DFT results

Calculations on gaseous AsCl2(OEt)⁺ (doublet, cation of: dichloro(ethoxy)arsine) with ωB97X-D3(BJ) (remark: the ion is at best metastable) yield a q_Hirshfeld(As) of 0.63 e, a lowest Hirshfeld (stockholder) charge at any one chlorine centre of 0.10 e, a most positive chlorine Hirshfeld atomic charge of 0.11 e, a net charge on the OC2H5 ligand from Hirshfeld population analysis of 0.16 e, a net Hirshfeld spin population at the As site of 0.43 and a lowest spin population on an individual chlorine atom from Hirshfeld analysis of 0.16.
With ωB97X-D3(BJ), we obtain for gaseous AsCl2(SMe)⁺ (doublet, cation of: dichloro(methanethiolato)arsine) a q_Hirshfeld(As) of 0.46 e, a Hirshfeld charge per Cl atom of 0.00 e, a Hirshfeld charge on the methanethiolato ligand of 0.54 e, a net Hirshfeld spin population at the As site of 0.00, a lowest spin population on an individual chlorine atom from Hirshfeld analysis of 0.00 and a highest Hirshfeld spin population among the chlorine atoms of 0.07.
With ωB97X-D3(BJ), we obtain for gaseous AsO2Cl (name: chlorodioxoarsenic) a q_Hirshfeld(As) of 0.68 e, a Hirshfeld charge per O atom of -0.33 e and a q_Hirshfeld(Cl) of -0.01 e.
Calculations on gaseous AsCl2Br⁺ (doublet, cation of: bromodichloroarsine) with ωB97X-D3(BJ) yield a q_Hirshfeld(As) of 0.54 e, a Hirshfeld charge per Cl atom of 0.12 e, a q_Hirshfeld(Br) of 0.21 e, a net Hirshfeld spin population at the As site of 0.45, a Hirshfeld spin density on each chlorine atom of 0.16 and a net Hirshfeld spin population at the Br site of 0.23.
With ωB97X-D3(BJ), we obtain for gaseous AsH2(SH)⁻ (doublet, anion of: (sulfanyl)arsine) a q_Hirshfeld(As) of -0.28 e, a Hirshfeld partial charge of each terminal H ligand at the As center of -0.07 e, a Hirshfeld charge on the SH ligand of -0.59 e, a net Hirshfeld spin population at the As site of 0.63, a Hirshfeld ρs per terminal H at the central As of 0.02 and a Hirshfeld spin population on the sulfanyl ligand of 0.33.
Calculations on gaseous AsH2Cl⁺ (doublet, cation of: chloroarsine) with ωB97X-D3(BJ) yield a q_Hirshfeld(As) of 0.62 e, a Hirshfeld charge per H atom of 0.11 e, a q_Hirshfeld(Cl) of 0.16 e, a net Hirshfeld spin population at the As site of 0.68, a Hirshfeld spin density on each hydrogen atom of 0.06 and a net Hirshfeld spin population at the Cl site of 0.20.
With ωB97X-D3(BJ), we obtain for gaseous AsHBr⁺ (singlet, cation of: bromohydridoarsenic) a q_Hirshfeld(As) of 0.69 e, a q_Hirshfeld(H) of 0.06 e and a q_Hirshfeld(Br) of 0.26 e.
Calculations on gaseous As(SiH3)2 (name: bis(silyl)arsenic) with ωB97X-D3(BJ) yield a q_Hirshfeld(As) of -0.03 e, a Hirshfeld charge on each silyl ligand of 0.02 e, a net Hirshfeld spin population at the As site of 0.82 and a Hirshfeld spin population on each silyl ligand of 0.09.
Calculations on gaseous AsMe2(NHMe) (name: dimethyl(methylamino)arsine) with ωB97X-D3(BJ) yield a q_Hirshfeld(As) of 0.21 e, a Hirshfeld charge on each CH3 ligand of -0.06 e and a Hirshfeld charge on the methylamido ligand of -0.11 e.
With ωB97X-D3(BJ), we obtain for gaseous AsCl2(OtBu)⁺ (doublet, cation of: (tert-butoxy)dichloroarsine) (remark: the ion is at best metastable) a q_Hirshfeld(As) of 0.61 e, a lowest Hirshfeld (stockholder) charge at any one chlorine centre of 0.08 e, a most positive chlorine Hirshfeld atomic charge of 0.10 e, a sum of Hirshfeld atomic charges over the tert-butoxido ligand of 0.22 e, a net Hirshfeld spin population at the As site of 0.44 and a lowest spin population on an individual chlorine atom from Hirshfeld analysis of 0.15.
Calculations on gaseous As(OH)3⁺ (doublet, cation of: trihydroxyarsine) with ωB97X-D3(BJ) yield a q_Hirshfeld(As) of 0.79 e, a partial charge per OH ligand by Hirshfeld partitioning of 0.07 e, a net Hirshfeld spin population at the As site of 0.48 and a Hirshfeld spin per OH ligand of 0.17.
Calculations on gaseous AsF2Cl⁺ (doublet, cation of: chlorodifluoroarsine) with ωB97X-D3(BJ) yield a q_Hirshfeld(As) of 0.86 e, a Hirshfeld charge per F atom of -0.04 e, a q_Hirshfeld(Cl) of 0.23 e, a net Hirshfeld spin population at the As site of 0.52, a Hirshfeld spin density on each fluorine atom of 0.11 and a net Hirshfeld spin population at the Cl site of 0.26.
With ωB97X-D3(BJ), we obtain for gaseous As(OEt)2⁻ (singlet, anion of: diethoxoarsenic) a q_Hirshfeld(As) of -0.23 e and a Hirshfeld charge on each ethoxo ligand of -0.39 e.
Calculations on gaseous AsHMe2 (name: dimethylarsine) with ωB97X-D3(BJ) yield a q_Hirshfeld(As) of 0.13 e, a partial charge (Hirshfeld) of the lone H on central As of -0.03 e and a Hirshfeld charge on each CH3 ligand of -0.05 e.
With ωB97X-D3(BJ), we obtain for gaseous As(SiH3)⁺ (doublet, rearranged, cation of: (silyl)arsenic) a q_Hirshfeld(As) of 0.36 e and a net Hirshfeld spin population at the As site of 0.86.